Within MACE-MPA-0 (machine-learned potential), La₂GaAlO₆ (P4/mmm) is found to have a cell volume per atom of 12 A^3/atom. Within PET-OMat-S (machine-learned potential), Cu₂In₅ (I4/mmm) (under 4 GPa pressure) (remark: doubtful: it relaxed to a cell whose proportions differ from the given one's by over 8%) is found to have a cell volume per atom of 20 A^3/atom. Within PET-OMat-S (machine-learned potential), MgCd₂Zn₃O₆ (P3m1) is found to have a cell volume per atom of 14 A^3/atom. YSc4N5 (Immm) (-1.6% biaxial strain in the (001) plane) was studied in PET-OMAD-S+D3(BJ) (machine-learned potential), where its cell volume per atom equals 11 A^3/atom.